Computed values

## monoclinic hafnium(IV) oxide in P2₁/c, Re atom occupying a Hf lattice site, μ_tot(q = +2) = 1 μB, μ_tot(q = +1) = 2 μB
HSE06 results
remark: such energies were too low in their lab check
vertical emission energy for radiative electron capture at charge state +2: 2.86 eV
vertical optical ionization energy, electron to the conduction band, initial charge state +1: 4.82 eV